DFT results

amorphous SiO2 with one OH group to six Si (modelled as Si36O75H6), reaction Si-O + HBr → Si-Br + H-O of one molecule with one Si-O bond, at one 1.59 Å bond picked as typical, with the attacked Si bonded to 4 O, and the leaving O to 2 Si at an angle of 172° to the bond
functional: r2SCAN on r2SCAN+rVV10 geometries
remark: the same calculation in r2SCAN+rVV10 missed its lab check on reaction energies; the glass is a bond-switching model; the attacked bond doesn't fully break
E(product) − E(empty glass) − E(free molecule): 1.63 eV

AlCl* → Al* + Cl* on Al-terminated Ni2Al3(10-11)
functional: RPBE//rev-vdW-DF2
remark: this method puts whole depositions too far uphill
reaction energy at infinite separation of the adsorbed species: -0.12 eV

splitting of surface-bound Al(CH3)2Cl into surface-bound Al(CH3)2 and Cl on the Al/Ni-terminated (110) face of NiAl already carrying 12.8 adsorbed aluminum atoms per square nanometer, slab area 0.94 × 10⁻¹⁴ cm² per cell
functional: optB88-vdW//rev-vdW-DF2
remark: this method puts whole depositions too far uphill; an adsorbed state may be short-lived; the surface itself rearranges
reaction energy at infinite separation of the adsorbed species: 0.21 eV

the reaction CO* → C* + O* on Si-terminated TaSi2(10-12) precovered with 5.9 O per nm², 1.53 nm² cell
functional: r2SCAN+rVV10//rev-vdW-DF2
remark: not checked against measurements; the surface itself rearranges
reaction energy at infinite separation of the adsorbed species: -1.88 eV

(CH3)3CNH2* dissociation to (CH3)3CNH* + H* over Al-precovered, Al-terminated Al3Ta(110) (17.2 adatoms/nm²), slab area 1.4 × 10⁻¹⁴ cm² per cell
functional: RPBE//rev-vdW-DF2
remark: not checked against measurements
reaction energy at infinite separation of the adsorbed species: -0.07 eV

reaction HfCp(NH)Cl* → HfCpNCl* + H* on Hf/N-terminated HfN(100)
functional: rev-vdW-DF2
remark: this method puts whole depositions too far uphill
reaction energy at infinite separation of the adsorbed species: 0.45 eV

formation of cyclo[C(CH3)CCCHCH(O)]* and H* from cyclo[C(CH3)CH(O)CHCCH]* on the Ir(100) facet
functional: RPBE//rev-vdW-DF2
remark: not checked against measurements
reaction energy at infinite separation of the adsorbed species: -0.05 eV

COOH(ads) → CO2(ads) + H(ads) on clean Si-terminated ZrSi2(021), axes c < a < b
functional: rev-vdW-DF2
remark: not checked against measurements
reaction energy at infinite separation of the adsorbed species: -0.27 eV

Zr(CH3)* → Zr(CH2)* + H* over the clean Al-terminated D023-ZrAl3(110) surface
functional: r2SCAN+rVV10//rev-vdW-DF2
remark: this method puts whole depositions too far uphill
reaction energy at infinite separation of the adsorbed species: 0.15 eV

reaction SiH3CH3* → CH3* + SiH3* on Si-terminated tetragonal MoSi2(112) precovered with 6.5 CH3 per nm², slab area 1.24 × 10⁻¹⁴ cm² per cell
functional: optB88-vdW//rev-vdW-DF2
remark: not checked against measurements; the surface itself rearranges; the layer rearranges into a lower form than its reference; the layer rearranges into a higher form than its reference, and a lower one may exist; the layer has a lower arrangement that the search missed; may include a further rebuilding of the surface
reaction energy at infinite separation of the adsorbed species: 0.75 eV

amorphous Si3N4 with NH2 and NH surface densities of 4.3 and 4.3 nm⁻², etch step (*N)3Si(NH2) + HF(g) → (*N)3SiF + NH3(g) (HF replacing NH2, with a neighbouring group of the surface as the proton's relay), at the Si atom initially coordinated to four N atoms at 1.73, 1.73, 1.79 and 1.79 Å, breaking the 1.73 Å bond, 1.16 nm² supercell
functional: RPBE//r2SCAN+rVV10
remark: not checked against measurements; its edge-sharing tetrahedra may be unusually reactive; one patch of a glass that a learned potential made; one site of one small amorphous model; the surface is metastable, as it has a lower form
ΔE (separated reactants → separated products): -1.11 eV
energy of the adsorbed products relative to the separated reactants: -1.09 eV
desorption energy of the gas-phase product: -0.02 eV

vitreous GeSe2, reaction Ge-Se + HF → Ge-F + H-Se of one molecule with one Ge-Se bond, one bond selected for low ETS, r = 2.56 Å, CN(attacked Ge) = 2 Se, CN(leaving Se) = 2 Ge, θ(Ge–Se–Ge) = 111°
functional: PBE0-D3(BJ) on r2SCAN+rVV10 geometries
remark: the same calculation in r2SCAN+rVV10 missed its lab check on reaction energies; a learned potential made the glass
E(product) − E(empty glass) − E(free molecule): -0.13 eV

SiH3Cl(ads) → SiH2Cl(ads) + H(ads) on iPr-amd-precovered (1.3 nm⁻²) Ni/Si-terminated NiSi(111), 1.54 nm² cell, iPr-amd: N,N'-diisopropylacetamidinate
functional: optB88-vdW//rev-vdW-DF2
remark: not checked against measurements; an adsorbed state may be short-lived
reaction energy at infinite separation of the adsorbed species: -0.98 eV

reaction Al(iPr-amd)(C2H5)* → Al(C2H5)* + iPr-amd* on Al/Cu-terminated θ-CuAl2(101), iPr-amd: N,N'-diisopropylacetamidinate
functional: r2SCAN+rVV10//rev-vdW-DF2
remark: this method puts whole depositions too far uphill
reaction energy at infinite separation of the adsorbed species: 0.39 eV

Si0.5Ge0.5(100) (2×1) reconstruction with one H on each atom of the dimers, etch step H(g) → H (on its neighbour Si), with the surface's Ge-Si parted (the first reaction of H• near the Ge-Si dimer bond of (*Si)2(*SiH)GeH), near the site: one Si atom starts bonded to H at 1.49, Ge at 2.38, Ge at 2.39, Ge at 2.44 Å, 1.22 nm² cell
functional: HSE06-D3(BJ)//r2SCAN+rVV10 with a ωB97M-V cluster correction
remark: not checked against measurements; one random arrangement of the alloy
reaction energy from the separated reactants to the product: -1.23 eV

Ru(0001) surface, no adsorbates or surface termination groups, reaction SiMe3(NMe2) → SiMe3* + NMe2* (dissociative adsorption), slab model with a 1.01 nm² lateral cell
functional: rev-vdW-DF2//r2SCAN+rVV10
remark: not checked against measurements
reaction energy at the most stable site found, from separated reactants to product: -1.74 eV

reaction Al(iPr-amd)Cl2* → Al(iPr-amd)Cl* + Cl* on Al/Cu-terminated η2-CuAl(001) (axes b < c < a), iPr-amd: N,N'-diisopropylacetamidinate
functional: RPBE//rev-vdW-DF2
remark: this method puts whole depositions too far uphill
reaction energy at infinite separation of the adsorbed species: -0.23 eV

reaction Ti(CH3NCH2)(N(CH3)2)2(Cp)* → Ti(N(CH3)2)2(Cp)* + CH3NCH2* on Si-terminated TiSi(210) (axes b < c < a)
functional: RPBE//rev-vdW-DF2
remark: this method puts whole depositions too far uphill
reaction energy at infinite separation of the adsorbed species: -1.13 eV

otherwise H-covered Ge(001)-2×1, reaction Ga(C2H5)2* → GaH(C2H5)* + C2H4(g) (β-hydride elimination; the group's β H atom goes to the Ga atom that bore the alkyl) at the two atoms of one dimer (Ge-Ga(C2H5)2 and Ge-H), 2.56 nm² cell
functional: r2SCAN+rVV10
remark: not checked against measurements
ΔE_rxn (separated products): 1.52 eV
ΔE(ads. products), pre-desorption reaction energy: 0.89 eV
desorption energy of the gaseous product: 0.63 eV

CH2NH* → CHNH* + H* on Al/Ru-terminated RuAl(110)
functional: RPBE//rev-vdW-DF2
remark: not checked against measurements
reaction energy at infinite separation of the adsorbed species: -0.50 eV

vitreous As2Se3, reaction As-Se + HF → As-F + H-Se of one molecule with one As-Se bond, average of 3 typical bonds
functional: rev-vdW-DF2 on r2SCAN+rVV10 geometries
remark: the same calculation in r2SCAN+rVV10 missed its lab check on reaction energies; a learned potential made the glass
E(product) − E(empty glass) − E(free molecule): 0.42 eV

non-crystalline SiBCN with 8 atom % H (represented by Si28B24N54C8H10), reaction Si-N + HBr → Si-Br + H-N of one molecule with one Si-N bond, site: one bond selected for low TS energy, length: 1.76 Å, attacked Si neighbours: 4 N, leaving N neighbours: 1 H + 2 Si, angles to the bond at N: 123°, 123°
functional: rev-vdW-DF2 on r2SCAN+rVV10 geometries
remark: the same calculation in r2SCAN+rVV10 missed its lab check on reaction energies; the glass is a bond-switching model; this glass's gap and easiest reactions may be those of defects; the molecule splits at another bond first; the attacked bond doesn't fully break
E(product) − E(empty glass) − E(free molecule): -0.98 eV

SiH2Cl* → SiH2* + Cl* on Si/Ti-terminated Ti5Si3(0001)
functional: r2SCAN+rVV10//rev-vdW-DF2
remark: not checked against measurements; run without spin, with rev-vdW-DF2's change with spin added; the program warned about an electronic state
reaction energy at infinite separation of the adsorbed species: -1.09 eV

amorphous SrTiO3, reaction Ti-O + HF → Ti-F + H-O of one molecule with one Ti-O bond, at one 1.8 Å bond picked for a low transition state, with the attacked Ti bonded to 5 O, and the leaving O to 1 Ti and 3 Sr at angles of 100°, 100° and 106° to the bond
functional: rev-vdW-DF2 on r2SCAN+rVV10 geometries
remark: the same calculation in r2SCAN+rVV10 missed its lab check on reaction energies; a learned potential made the glass; other bonds change too; the search is unsure in glasses with a metal; the molecule falls apart with no barrier; the attacked bond doesn't fully break
E(product) − E(empty glass) − E(free molecule): -1.43 eV